Within r2SCAN meta-GGA, NaTaSO2 in P4/mmm, No. 123 (+2% biaxial (110) strain at constant perpendicular cell length) is found to have an elastic strain energy of 11.68 meV per atom and a half-trace of the in-plane stress tensor (compression negative) of 6.077 GPa.
Within Stillinger-Weber (force field), Cd7S5Se2 in R3m, No. 160 (biaxially strained by -1.5% in the (0001) plane) is found to have an elastic strain energy of 4.877 meV per atom and a half-trace of the in-plane stress tensor (compression negative) of -2.061 GPa.
Fe2CoMn in R3m (-1% biaxial strain in the (0001) plane) was studied in MEAM (force field), where its elastic strain energy equals 2.274 meV per atom and its half-trace of the in-plane stress tensor (compression negative) equals -3.171 GPa.
Within PET-OMAD-S (machine-learned potential), HgZnTe2 in P3m1 (-0.75% biaxial strain in the (0001) plane) is found to have an elastic strain energy of 0.907 meV per atom and a half-trace of the in-plane stress tensor (compression negative) of -0.641 GPa.
InAlAsSb in Pmm2, No. 25 (uniaxially strained by +3.6% along [001]) was studied in vdW-DF-cx, where its elastic strain energy equals 5.973 meV per atom and its longitudinal stress in uniaxial tension (+) or compression (−) equals 1.850 GPa.
Within DFT (PBE), YAlO3 in R-3c, No. 167 (under +3.38% shear between [0001] and [1-100]) is found to have an elastic strain energy of 4.034 meV per atom and a stress in shear of 3.636 GPa.
MnTe in P63/mmc (-1.5% biaxial strain in the (0001) plane) was studied in DFT (PBE), where its elastic strain energy equals 3.162 meV per atom and its half-trace of the in-plane stress tensor (compression negative) equals -1.361 GPa.
TiMoN in I41md (+2.4% uniaxial strain along [100], other dimensions held) was studied in PET-MAD-S 1.6 (machine-learned potential), where its elastic strain energy equals 9.322 meV per atom and its longitudinal stress in uniaxial tension (+) or compression (−) equals 10.08 GPa.
NiCuAl2 in P4/mmm (+2% biaxial strain in the (001) plane, other dimensions held) was studied in MACE-MPA-0 (machine-learned potential), where its elastic strain energy equals 8.927 meV per atom and its half-trace of the in-plane stress tensor (compression negative) equals 5.380 GPa.
Within DFT (PBE), TaNb3O8 in Cmmm (-1% biaxial strain in the (001) plane) (remark: doubtful) is found to have an elastic strain energy of 2.123 meV per atom.
Within SCAN, Al2ScInN4 in P2/m, No. 10 (uniaxially strained by +2.4% along [001]) is found to have an elastic strain energy of 7.005 meV per atom and a longitudinal stress in uniaxial tension (+) or compression (−) of 9.485 GPa.
orthorhombic InS in Pnnm (-2.25% biaxial strain in the (001) plane, other dimensions held) was studied in r2SCAN meta-GGA (remark: doubtful: it includes the strain energy of another functional's geometry), where its elastic strain energy equals 23.82 meV per atom.
Within PET-OMAD-S+D3(BJ) (machine-learned potential), SrGeMoO6 in P312, No. 149 (-2.25% biaxial (11-20) strain at constant perpendicular cell length) is found to have an elastic strain energy of 10.12 meV per atom and a half-trace of the in-plane stress tensor (compression negative) of -5.810 GPa.
In2O3 in Pbcn, No. 60 (biaxially strained by -1.5% in the (100) plane) was studied in PET-MAD-S 1.6 (machine-learned potential), where its elastic strain energy equals 4.846 meV per atom and its half-trace of the in-plane stress tensor (compression negative) equals -4.203 GPa.
K3TaO8 in I-42m (-1.5% biaxial strain in the (001) plane) was studied in r²SCAN+D3(BJ)-ATM, where its elastic strain energy equals 2.604 meV per atom and its half-trace of the in-plane stress tensor (compression negative) equals -1.942 GPa.
β-Ga2Se3 (-2.25% biaxial (001) strain at constant perpendicular cell length) was studied in PET-MAD-S 1.6 (machine-learned potential), where its elastic strain energy equals 7.341 meV per atom and its half-trace of the in-plane stress tensor (compression negative) equals -2.242 GPa.